Formula & Space group & Method & Result \\
\hline
Mg2Pd5Pt5 & C2/m & r2SCAN & mean Bader effective charge Q_B of Mg 1.62 e; mean Bader effective charge Q_B of Pd -0.15 e; mean Bader effective charge Q_B of Pt -0.50 e \\
Rb2Sc4O7 & P-31m & r2SCAN & mean Bader effective charge Q_B of Rb 0.83 e; mean Bader effective charge Q_B of Sc 2.05 e; mean Bader effective charge Q_B of O -1.41 e \\